Calculated properties

Within PBEsol+U, MgCr2O4 in Fd-3m is found to have a band center of the strongest IR absorption of 474 cm-1, an integrated molar absorption coefficient of the strongest IR band of 2980 km/mol, a total IR intensity of 4495 km/mol and a frequency of the highest polar LO mode of 711 cm-1. Within r²SCAN, huanzalaite (MgWO4) (at a temperature of 300 K) is found to have a phonon frequency below which 50% of the heat is carried of 73 cm-1 and a phonon frequency below which 90% of the heat is carried of 289 cm-1. Within r2SCAN+rVV10, Ag3TeSe3Br in R3m (remark: has imaginary modes; without LO-TO splitting) is found to have a maximum zone-center phonon frequency (no LO-TO splitting) of 231 cm-1. BiGeTe3 in P-31m (at 300 K) was studied in r2SCAN+rVV10, where its phonon frequency below which 50% of the heat is carried equals 24 cm-1 and its phonon frequency below which 90% of the heat is carried equals 55 cm-1.